DFT results

When interstitial H near the interface of Si3N4 on the polar faces of Al0.25Ga0.75N (2.0 Å into the amorphous Si3N4 from interface 2, the N face, (000-1), of Al0.25Ga0.75N against Si3N4, bonded to 1 N at charge +1, bonded to 1 N at charge -1) is calculated with TASK (remark: one site in one model; includes a wider rearrangement of the stack; the defect moves or rebonds away from this site; the H stays a proton, with its electrons on the stack's own atoms; not converged with the cell's size; the same calculation in HSE06 missed its lab check), the Hubbard U of the defect level, U_eff, with q = 0 as the middle charge state is -2.63 eV. We ran PBE0-D3(BJ)//ωB97X-D3(BJ) on the reactant complex of the gas-phase protolysis WOF4 + CH3CH2OH → WO(CH3CH2O)F3 + HF (singlet) (remark: not checked against measurements) and found that its 298 K enthalpy referenced to the isolated reactants is -83.0 kJ/mol. When the reaction Al-O + NH3 → Al-NH2 + H-O of one molecule with one Al-O bond in a-Al3O3N (at one 1.77 Å bond picked as typical, with the attacked Al bonded to 3 O and 1 N, and the leaving O to 3 Al at angles of 112° and 114° to the bond) is calculated with transition-state theory on r2SCAN+rVV10 (remark: not checked against measurements; a learned potential made the glass; other bonds change too; the search is unsure in glasses with a metal; the attacked bond doesn't fully break; a higher saddle may lie on the way; no tunnelling or back reaction), the log10 of the reaction rate per bond in s⁻¹ at 400 °C, in equilibrium with the gas at 1 bar is -20.3 and the log10 of the reaction rate per bond in s⁻¹ at 900 °C, in equilibrium with the gas at 1 bar is -9.6. When the Al_Zn–V_Zn center in InGaZnO4 (P2/m) (with its cations ordered, net spin 1 μB at charge +2 and 0 μB at charge +1) is calculated with HSE06 + one-dimensional multiphonon theory (remark: one charge is never the lowest (negative U); other routes probably dominate; such values missed their lab check badly, and real capture can be far faster), the direct multiphonon electron capture cross-section at room temperature, charge state +2 is 4.6e-15 cm², the direct multiphonon electron capture cross-section at 150 K, charge state +2 is 7.4e-15 cm², the direct multiphonon electron capture cross-section at 450 K, charge state +2 is 3.4e-15 cm², the direct multiphonon rate coefficient for electron capture at room temperature into the defect with initial charge q = +2 is 1.1e-07 cm³/s and the thermal activation energy of σn near 300 K, electron capture at q = +2 is -0.02 eV.